Computed values

1. benitoite-type TlGe3TaO9: r2SCAN meta-GGA peak center of the strongest Raman line 460 1/cm, percent area of the most intense Raman band 26, scattering efficiency of the strongest Raman-active phonon 130 ×10⁻⁹ per cm per sr, Raman scattering efficiency integrated over the whole spectrum 510 ×10⁻⁹ per cm per sr, average high-frequency dielectric constant ε∞ 3.38
2. Ba8In8O19 [Cm]: r2SCAN meta-GGA peak center of the strongest Raman line 577 1/cm, percent area of the most intense Raman band 20, scattering efficiency of the strongest Raman-active phonon 250 ×10⁻⁹ per cm per sr, Raman scattering efficiency integrated over the whole spectrum 1300 ×10⁻⁹ per cm per sr, average high-frequency dielectric constant ε∞ 4.39
3. tetragonal AgZn2AlTe4 [I-42m]: r2SCAN+rVV10 and r2SCAN peak center of the strongest Raman line 131 1/cm, percent area of the most intense Raman band 47, scattering efficiency of the strongest Raman-active phonon 740 ×10⁻⁹ per cm per sr, Raman scattering efficiency integrated over the whole spectrum 1600 ×10⁻⁹ per cm per sr, average high-frequency dielectric constant ε∞ 7.81
4. tetragonal AgGaAl4S8 [P-42m]: r2SCAN meta-GGA peak center of the strongest Raman line 286 1/cm, percent area of the most intense Raman band 31, scattering efficiency of the strongest Raman-active phonon 550 ×10⁻⁹ per cm per sr, Raman scattering efficiency integrated over the whole spectrum 1800 ×10⁻⁹ per cm per sr, average high-frequency dielectric constant ε∞ 4.87
5. Sr3Al3TaSi2O14 [P321]: r2SCAN meta-GGA peak center of the strongest Raman line 557 1/cm, percent area of the most intense Raman band 20, scattering efficiency of the strongest Raman-active phonon 24 ×10⁻⁹ per cm per sr, Raman scattering efficiency integrated over the whole spectrum 120 ×10⁻⁹ per cm per sr, average high-frequency dielectric constant ε∞ 3.04
6. orthorhombic Sr2MgZrS5 [Cmc21]: r2SCAN meta-GGA peak center of the strongest Raman line 330 1/cm, percent area of the most intense Raman band 18, scattering efficiency of the strongest Raman-active phonon 430 ×10⁻⁹ per cm per sr, Raman scattering efficiency integrated over the whole spectrum 2400 ×10⁻⁹ per cm per sr, average high-frequency dielectric constant ε∞ 5.60
7. orthorhombic Lu7YO12 [I212121]: r2SCAN meta-GGA peak center of the strongest Raman line 392 1/cm, percent area of the most intense Raman band 21, scattering efficiency of the strongest Raman-active phonon 33 ×10⁻⁹ per cm per sr, Raman scattering efficiency integrated over the whole spectrum 160 ×10⁻⁹ per cm per sr, average high-frequency dielectric constant ε∞ 3.86
8. orthorhombic Rb2PbO3 [Cmc21]: r2SCAN meta-GGA peak center of the strongest Raman line 595 1/cm, percent area of the most intense Raman band 30, scattering efficiency of the strongest Raman-active phonon 310 ×10⁻⁹ per cm per sr, Raman scattering efficiency integrated over the whole spectrum 1000 ×10⁻⁹ per cm per sr, average high-frequency dielectric constant ε∞ 3.45
9. CuAu-ordered InGaP2 [P-4m2]: r2SCAN meta-GGA peak center of the strongest Raman line 320 1/cm, percent area of the most intense Raman band 36, scattering efficiency of the strongest Raman-active phonon 630 ×10⁻⁹ per cm per sr, Raman scattering efficiency integrated over the whole spectrum 1800 ×10⁻⁹ per cm per sr, average high-frequency dielectric constant ε∞ 9.66
10. HfZrO4 [P21]: r2SCAN meta-GGA peak center of the strongest Raman line 123 1/cm, percent area of the most intense Raman band 10, scattering efficiency of the strongest Raman-active phonon 69 ×10⁻⁹ per cm per sr, Raman scattering efficiency integrated over the whole spectrum 730 ×10⁻⁹ per cm per sr, average high-frequency dielectric constant ε∞ 4.87
11. tetragonal cesium tetraphenylborate (C24H20BCs) [I-42m]: r2SCAN+rVV10 and r2SCAN peak center of the strongest Raman line 113 1/cm, percent area of the most intense Raman band 12, scattering efficiency of the strongest Raman-active phonon 120 ×10⁻⁹ per cm per sr, Raman scattering efficiency integrated over the whole spectrum 1000 ×10⁻⁹ per cm per sr, average high-frequency dielectric constant ε∞ 2.69
12. orthorhombic Sr2ZnSbP [Cmc21]: r2SCAN+rVV10 and r2SCAN peak center of the strongest Raman line 171 1/cm, percent area of the most intense Raman band 14, scattering efficiency of the strongest Raman-active phonon 510 ×10⁻⁹ per cm per sr, Raman scattering efficiency integrated over the whole spectrum 3600 ×10⁻⁹ per cm per sr, average high-frequency dielectric constant ε∞ 8.68
13. orthorhombic MnAlSi [Pnma]: r2SCAN meta-GGA peak center of the strongest Raman line 519 1/cm, percent area of the most intense Raman band 59, scattering efficiency of the strongest Raman-active phonon 3500 ×10⁻⁹ per cm per sr, Raman scattering efficiency integrated over the whole spectrum 6000 ×10⁻⁹ per cm per sr, average high-frequency dielectric constant ε∞ 19.30
14. rhombohedral zirconium diselenide (ZrSe2) [R-3m]: r2SCAN+rVV10 and r2SCAN peak center of the strongest Raman line 195 1/cm, percent area of the most intense Raman band 77, scattering efficiency of the strongest Raman-active phonon 7800 ×10⁻⁹ per cm per sr, Raman scattering efficiency integrated over the whole spectrum 10000 ×10⁻⁹ per cm per sr, average high-frequency dielectric constant ε∞ 10.03
15. monoclinic CaLaAl3O7 [P21]: r2SCAN meta-GGA peak center of the strongest Raman line 596 1/cm, percent area of the most intense Raman band 10, scattering efficiency of the strongest Raman-active phonon 12 ×10⁻⁹ per cm per sr, Raman scattering efficiency integrated over the whole spectrum 120 ×10⁻⁹ per cm per sr, average high-frequency dielectric constant ε∞ 3.13
16. orthorhombic BaCu2ZrS4 [I222]: r2SCAN meta-GGA peak center of the strongest Raman line 348 1/cm, percent area of the most intense Raman band 49, scattering efficiency of the strongest Raman-active phonon 2500 ×10⁻⁹ per cm per sr, Raman scattering efficiency integrated over the whole spectrum 5100 ×10⁻⁹ per cm per sr, average high-frequency dielectric constant ε∞ 6.23
17. tetragonal Ag2GaBO4 [I-4]: r2SCAN meta-GGA peak center of the strongest Raman line 882 1/cm, percent area of the most intense Raman band 28, scattering efficiency of the strongest Raman-active phonon 120 ×10⁻⁹ per cm per sr, Raman scattering efficiency integrated over the whole spectrum 440 ×10⁻⁹ per cm per sr, average high-frequency dielectric constant ε∞ 4.51
18. wurtzite AlP [P63mc]: r2SCAN meta-GGA peak center of the strongest Raman line 433 1/cm, percent area of the most intense Raman band 53, scattering efficiency of the strongest Raman-active phonon 120 ×10⁻⁹ per cm per sr, Raman scattering efficiency integrated over the whole spectrum 220 ×10⁻⁹ per cm per sr, average high-frequency dielectric constant ε∞ 7.38 [measured: AlP (zinc-blende, F-43m): electronic permittivity 7.5]
19. Li4Al3Ge3O12I [P-43n]: r2SCAN meta-GGA peak center of the strongest Raman line 521 1/cm, percent area of the most intense Raman band 53, scattering efficiency of the strongest Raman-active phonon 81 ×10⁻⁹ per cm per sr, Raman scattering efficiency integrated over the whole spectrum 150 ×10⁻⁹ per cm per sr, average high-frequency dielectric constant ε∞ 2.66
20. orthorhombic rubidium metaarsenite (RbAsO2) [Pbcm]: r2SCAN meta-GGA peak center of the strongest Raman line 835 1/cm, percent area of the most intense Raman band 23, scattering efficiency of the strongest Raman-active phonon 87 ×10⁻⁹ per cm per sr, Raman scattering efficiency integrated over the whole spectrum 380 ×10⁻⁹ per cm per sr, average high-frequency dielectric constant ε∞ 2.96
21. gamma-tungsten trioxide: r2SCAN meta-GGA peak center of the strongest Raman line 797 1/cm, percent area of the most intense Raman band 37, scattering efficiency of the strongest Raman-active phonon 4500 ×10⁻⁹ per cm per sr, Raman scattering efficiency integrated over the whole spectrum 12000 ×10⁻⁹ per cm per sr, average high-frequency dielectric constant ε∞ 5.32 [measured: electronic permittivity 5 (300 K)]
22. GeP2Se6 [R3]: r2SCAN+rVV10 and r2SCAN peak center of the strongest Raman line 154 1/cm, percent area of the most intense Raman band 57, scattering efficiency of the strongest Raman-active phonon 43000 ×10⁻⁹ per cm per sr, Raman scattering efficiency integrated over the whole spectrum 75000 ×10⁻⁹ per cm per sr, average high-frequency dielectric constant ε∞ 9.81
23. half-Heusler LiAlSi: r2SCAN meta-GGA peak center of the strongest Raman line 355 1/cm, percent area of the most intense Raman band 58, scattering efficiency of the strongest Raman-active phonon 720 ×10⁻⁹ per cm per sr, Raman scattering efficiency integrated over the whole spectrum 1300 ×10⁻⁹ per cm per sr, average high-frequency dielectric constant ε∞ 13.26
24. monoclinic ScSe2 [C2/m]: r2SCAN meta-GGA peak center of the strongest Raman line 275 1/cm, percent area of the most intense Raman band 29, scattering efficiency of the strongest Raman-active phonon 5700 ×10⁻⁹ per cm per sr, Raman scattering efficiency integrated over the whole spectrum 20000 ×10⁻⁹ per cm per sr, average high-frequency dielectric constant ε∞ 8.92